rMS-RPBEl run on Mg2SeTe (No. 123) finished: formation energy per atom = -0.99 eV per atom
r²SCAN+rVV10 run on Hf2SnS3Se3 (No. 156) finished: formation energy per atom = -1.28 eV per atom
PET-OMat-S (machine-learned potential) run on GeSiC (No. 44) finished: formation energy per atom = 0.40 eV per atom
PET-OMAD-S (machine-learned potential) run on VW (Pm-3m) finished: formation energy per atom = -0.09 eV per atom